With r²SCAN, we obtain for ZnRhNbMg (space group F4̄3m, No. 216) a permittivity at 633 nm (ε1) of -6.0 and a permittivity at 633 nm (ε2) of 36.
Calculations on AgBiF5 (space group C2/c) with HSE06 yield a calculated band gap of 1.40 eV.